optB88-vdW//r²SCAN+rVV10 predicts that the reaction Hf(NMe2)4 → Hf(NMe2)3* + NMe2* (Hf(NMe2)4 = tetrakis(dimethylamido)hafnium) at a full inhibitor layer of (dimethylamino)trimethylsilane (bound by SiMe3(NMe2) + H* → SiC3H9* + C2H7N; 3.1 per nm²), less one molecule per cell, on hydroxylated monoclinic HfO2(-111) surface with 2.3 terminal and 2.3 bridging OH groups per nm² (surface cell area 1.31 nm²) (remark: not checked against measurements; other bonds change too; the reference layer relaxed to a lower form) has a reaction energy to the adsorbed products, relative to the separated reactants of -0.53 eV.